DFT results

Q: What does r2SCAN give for zinc nitride (ZnN₆) (C2) (-2.4% biaxial strain in the (001) plane)?
A: The lowest optical phonon frequency at Γ (imaginary shown as negative) is 40.02 1/cm, the average ε_∞ is 3.002 and the polarization-averaged long-wavelength refractive index is 1.732.

Task: estimate the r2SCAN result for Cu₂MgSiS₂Se₂ (Fmm2).
Answer: electron effective mass m* 0.23 m0

Task: estimate the HSE12s result for C15 Ni₂Hf (Fd-3m).
Answer: electronic density of states near the Fermi level (within about 0.2 eV) 0.369 states/eV per atom

Task: estimate the PBEsol+DMFT result for ruthenium platinum oxide (RuPtO₄) (Cmmm) (at 2 GPa).
Answer: largest lasting magnetic moment of any d shell in the paramagnetic regime 1.264 Bohr magnetons and max. instantaneous d moment 1.845 Bohr magnetons

Task: estimate the HSE06 result for Y₃PSe₂ (C2/m).
Answer: electronic density of states near the Fermi level (within about 0.4 eV) 0.352 states/eV per atom

Q: What does HSE06 give for ScTlGeBr6 (P312) (on the lattice of ScTlGeCl6)?
A: The computed E_gap is 3.04 eV.

Q: What does r2SCAN-L give for Cd4Hg2Se4TeS (Cm) (remark: doubtful: the gap is so narrow that the bands may be crossed or inverted)?
A: The computed direct band gap is 0.124 eV.

Q: What does r2SCAN+D3(BJ)-ATM give for ScZn2 (P-62m)?
A: The formation energy is -0.41 eV per atom.

Q: What does TM give for AgAcOS (P4/nmm)?
A: The formation energy is -2.09 eV per atom.

Q: What does r2SCAN give for TlSiP (R3m)?
A: The density ρ is 5.921 g cm⁻³, the nearest-neighbor distance averaged over all atoms is 2.441 Å, the lattice constant a is 4.087 Å, the c is 30.65 Å and the average distance from the Tl site to its 4 nearest neighbors is 2.583 Å.

Q: What does PBEsol give for Co₂SbAsS₂ (P2₁) (+3% uniaxial strain along [001], other dimensions held) (remark: without LO-TO splitting)?
A: The highest phonon wavenumber at q = 0 (without LO–TO splitting) is 374 1/cm.

Q: What does WC give for magnesium silicide (MgSi) (Pnma)?
A: The electronic density of states near the Fermi level (within about 0.4 eV) is 0.296 states/eV per atom.